r2SCAN gives Na$_{3}$Rh$_{4}$Ga$_{4}$ in I-43m, no. 217 a formation energy of -0.36 eV/atom.
r²SCAN+U predicts that CdMnSnO4 in Imma has a formation energy of -1.81 eV/atom.
r2SCAN gives Y$_{2}$Mn$_{2}$O$_{7}$ in Fd-3m, no. 227 (remark: without scattering by spins) a lattice thermal conductivity along a at 300 K by the Boltzmann equation in r2SCAN of 5.23 W/(m K), a lattice thermal conductivity along b at 300 K by the Boltzmann equation in r2SCAN of 5.23 W/(m K), a lattice thermal conductivity along c at 300 K by the Boltzmann equation in r2SCAN of 5.23 W/(m K), a mean lattice thermal conductivity with one isotope of each element at 300 K by the Boltzmann equation in r2SCAN of 5.24 W/(m K) and a lattice thermal conductivity in its best direction at 300 K by the Boltzmann equation in r2SCAN of 5.23 W/(m K).
an optimally tuned hybrid (PBE-based, with a spin-orbit correction) gives Mg(SH)I in P6$_{3}$mc, no. 186 a calculated excess of the least direct gap over the band gap, by the optimally tuned hybrid of 0.12 eV.